Calculated properties

Crystal & Symmetry & System & Method & Remark & Result \\
\hline
Y5SbP4 & Immm & +2.25% shear strain between [010] and [001] & PBEsol & without LO-TO splitting & highest Γ-point phonon frequency 302 cm^-1 \\
Ba2SrZn3O6 & C2, No. 5 & - & r²SCAN+D3(BJ) & - & E_form -2.30 eV/atom \\